Computed values

crystal & system & method & remark & result \\
\hline
reaction Co(tmeda)Cl2* → CoCl2* + tmeda* on Co/Si-terminated CoSi(100) & tmeda: tetramethylethylenediamine & RPBE//rev-vdW-DF2 & this method puts whole depositions too far uphill & reaction energy for separately adsorbed reactants and products -0.18 eV \\
unimolecular decomposition of IrO$_{2}$F(g) to IrO$_{2}$(g) and F(g) & - & ωB97M-V//ωB97X-D3(BJ) & not checked against measurements & bond dissociation energy D_0 3.95 eV \\
amorphous In-Ga mixed oxide with a molar In-to-Ga ratio of 1:1 & In atom (neighbours O at 2.11, 2.12, 2.15, 2.16, 2.21 and 2.43 Å; nearest metal Ga at 2.94 Å; 4.99 Å from the defect) at an O vacancy (charge +1; the missing O was bonded to 1 In and 2 Ga; nearest metals Ga at 1.7 Å, In at 1.9 Å, Ga at 2.6 Å, Ga at 3.3 Å and In at 3.4 Å) & LAK on r2SCAN geometries & a learned potential made the glass; this form is never the stable one in HSE06 & site-projected s spin magnetisation (PAW sphere) 0.002 electrons; p contribution to the atom's net spin in its projector augmented-wave (PAW) sphere 0.001 electrons; d contribution to the atomic spin moment inside the PAW sphere 0.001 electrons \\
Mo (110), bare & reaction MoO2Cl2 → MoO2Cl* + Cl* at a full inhibitor layer of thiophene (bound by thiophene → C4H4S*; 2.6 per nm²), less one molecule per cell,, supercell area of 1.54 nm² & optB88-vdW//r2SCAN+rVV10 & not checked against measurements & energy change of reaction from isolated reactants to adsorbed products -4.40 eV \\
the gas-phase reaction Al(C2H5)2(acac) → AlH(C2H5)(acac) + C2H4 & acac: acetylacetonate & ωB97M-V//PBE0-D3(BJ) & not checked against measurements & enthalpy change for the reaction at 298 K 122.9 kJ mol⁻¹ \\
amorphous In-Zn mixed oxide with a molar In-to-Zn ratio of 1:3 & Zn atom (bonded to 4 O; 2.90 Å from the defect) at interstitial H (charge +1; as a hydroxyl; nearest metals Zn at 2.4 Å, Zn at 2.4 Å, Zn at 2.5 Å, Zn at 2.9 Å and Zn at 2.9 Å) & r²SCAN & not checked against measurements; a learned potential made the glass; without the cell's charged background, about 0.2 eV higher per unit of positive charge; with the core hole its sign may differ & initial-state ΔBE(Zn 1s) vs. the Zn mean in the defect-free film 0.04 eV; initial-state Zn 1s core-level binding energy shift relative to the same atom in the defect-free structure 0.03 eV \\
the 180° domain wall on (21-30) in wurtzite Al0.583Ga0.417N & an IDB* with a kink every 2½ cells, whose step moves those kinks, one random arrangement of 216 sites & PBEsol on r2SCAN+rVV10 geometries & not checked against measurements & domain wall formation energy (DWE) 325 mJ/m² \\
4-layer stack of BN in Ab Bc Ca Ab stacking & stacking listed bottom to top, anions in uppercase & rev-vdW-DF2 & not checked against measurements & van der Waals gap between the facing atomic planes of layers 1 and 2 from the bottom 3.273 angstrom; van der Waals gap between the facing atomic planes of layers 2 and 3 from the bottom 3.262 angstrom; van der Waals gap between the facing atomic planes of layers 3 and 4 from the bottom 3.273 angstrom \\